Computed values

Q: What does DFT (r2SCAN) give for Y₃Ge₃Si₂ [P6̄2m]?
A: The density of states at the Fermi level is 0.48 per eV per atom.